Computed values

formula  space group  system  theory  remark  result
α-cristobalite SiO2(101) surface with 4.9 single silanol groups per nm²  -  band of the antisymmetric C-H stretch of CH2 bonded to two C (2 modes per cell) at the reacting site after the step O-H* + SiMe3(NC4H8) → O-SiMe2(NC4H8)* + CH4, slab model with a cell area of 1.6 nm²  rev-vdW-DF2  not checked against measurements; the product may have lower forms  infrared intensity (per cell, field normal to the surface) 20 km/mol
monoclinic HfO2  P21/c  Ti on Hf's site next to interstitial N, net spin 0 μB at charge +3 and 1 μB at charge +2, in a metastable form at charge +3  DD-r²SCAN  -  mass-weighted displacement ΔQ between the charge states (+3/+2) 2.54 amu^½ Å; largest displacement of an atom between the charge states (+3/+2) 0.14 Å